Within r2SCAN+rVV10, BiPb4Th (Cmcm) is found to have a formation energy from the elements of -0.22 eV/atom.
Within a learned potential, on slabs that it relaxed and DFT didn't, PbFCl-type calcium hydride chloride (face: (0 0 1)) is found to have an average surface energy of the equilibrium crystal shape from slabs relaxed with a machine-learned potential rather than DFT of 0.40 J m-2, a percentage area of the dominant form in the equilibrium habit, from slabs optimised with a machine-learned interatomic potential and not DFT of 54 %, a Wulff shape flatness (MLIP-relaxed slabs, no DFT relaxation) of 2.79, a Wulff shape elongation (MLIP-relaxed slabs, no DFT relaxation) of 1, an ECS sphericity from MLFF-relaxed slabs without DFT relaxation of 0.78 and an area fraction of {001} facets in the Wulff shape (MLIP-relaxed slabs, no DFT relaxation) of 54 %.
The (01-18) surface plane of BiRa3BO3 (R3m) was studied in r2SCAN+rVV10 (remark: may be polar), where its specific surface energy equals 0.64 J m-2.
Within DFT-r2SCAN, Pt3P2 (Pccn) is found to have a formation energy from the elements of -0.47 eV/atom.
Within CCSD(T) embedded in MP2 and periodic PBE-D3, N2 on NaF(001) at −3% strain is found to have an Eb of 0.0746 eV.
Ba4NTe2F (P4mm) was studied in DFT-HSE06, where its computed band-gap energy equals 0.88 eV.
Within DFT-PBE, the (211) surface plane of dinickel boride (I4/mcm) (no spin) is found to have a specific surface energy of 2.14 J m-2.
Within r2SCAN+rVV10, Ni4MgYb (F-43m) is found to have a computed band-gap energy of 0.00 eV.
Within DFT-r2SCAN, lead fluorosilicate (R-3) is found to have an E_compound − E_competing phases of -54 meV/atom.
Al-doped 4H-SiC (10^18.3 cm⁻³) grown at 1700 °C with an anion share of 1 was studied in r2SCAN (remark: an upper limit), where its common logarithm of the compensating charge per cubic centimetre equals 12.
Pd on Rh(100), at 400 K and 0.02 ML/s was studied in DFT-PBE, where its energy barrier for adatom migration on a terrace equals 0.725 eV.
Within DFT-r2SCAN, the (110) surface plane of PtCa (Pm-3m) is found to have a vacuum work function of 3.32 eV.
InNiY (P-62m) was studied in BEEF-vdW, where its average volume per atom equals 20.7 A^3/atom.
Within DFT-PBE, Au2Cu2Ba3 (Immm) is found to have a density of 7.20 g cm⁻³, an E_compound − E_competing phases of 20 meV/atom, an atomisation energy per atom of 3.12 eV/atom and a N(EF) of 0.65 per eV per atom.
Within r2SCAN+rVV10, the (10-11) surface plane of InZr2N (P63/mmc) is found to have a specific surface energy of 1.83 J m-2.
Within DFT-r2SCAN, the (321) surface plane of Mo5SiSb2 (I4/mcm) is found to have a vacuum work function of 4.58 eV.
Within HSE06, with the vacuum from r2SCAN+rVV10, the (011) surface plane of BiCuK6O2 (Cmmm) is found to have an ionization energy I from DFT-HSE06 of 2.81 eV and an EA (HSE06) of 1.57 eV.
Within band alignment in G0W0 (on r2SCAN's bands), the (102) surface of LiZn2GaO4 (I-4) is found to have a quasiparticle ionisation energy (IE) from G_0W_0 of 7.94 eV and an EA (G0W0, most stable surface) of 3.71 eV.
Within DFT-r2SCAN, sodium tetrafluoroaluminate (Cmcm) is found to have a magnetic moment of 0.00 μB per atom.
Within r2SCAN+rVV10, the (110) surface plane of OsLi2O5 (I4mm) is found to have an ionization energy (IE) calculated with a semilocal XC functional of 7.12 eV and an electron affinity (semilocal DFT) of 5.77 eV.
Be-doped GaAs (10^18.8 cm⁻³) grown at 800 °C with an anion share of 0.45 was studied in r2SCAN (remark: an upper limit), where its common logarithm of the compensating charge per cubic centimetre equals 12.
The neutral V_Si defect in lithium disilicate (Ccc2) (Si-rich) was studied in DFT-r2SCAN, where its defect formation energy equals 13.91 eV.
Within PBE (216 sites), the NV⁻ centre (side: Sn, back: Sn) in (+2, +2, 0)%-strained 3C-SiC is found to have an axial zero-field splitting of 892.6 MHz, a zero-field splitting parameter E of 30.0 MHz, a ¹³C isotropic hyperfine constant a at the C1 site of 104 MHz and an anisotropic hyperfine constant b of ¹³C at C1 of 18.6 MHz.
InGaB2O6 (P312) was studied in r2SCAN+rVV10, where its magnetic moment equals 0.00 μB per atom.